Calculated properties

parakeldyshite (ZrNa2Si2O7), neutral O monovacancy (VO), O-rich / r2SCAN meta-GGA / ΔEf: 5.9 eV
MAX-phase AlCr2C, neutral Al monovacancy (VAl), Al-rich / GGA-PBEsol / ΔEf: 2.2 eV
orthorhombic Ga6Ca5O14 in Cmc21, neutral O monovacancy (VO), O-rich / r2SCAN meta-GGA / ΔEf: 3.9 eV
alpha-VAg3O4, neutral O monovacancy (v_O), O-rich / r2SCAN+rVV10 / ΔEf: 2.9 eV
delafossite CuAlO2 in R-3m, neutral O vacancy, O-rich / r2SCAN meta-GGA / ΔEf: 6.1 eV
trigonal Ga3Au4Sb3 in P3m1, neutral Ga monovacancy (VGa), Ga-rich / r2SCAN meta-GGA / ΔEf: 0.0 eV
tetragonal Rh2EuB2N in I4/mmm, neutral N monovacancy (VN), N-rich / r2SCAN meta-GGA / ΔEf: 2.2 eV
orthorhombic Ti2CrLiN4 in Imma, neutral N monovacancy (VN), N-rich / GGA-PBEsol / ΔEf: 0.8 eV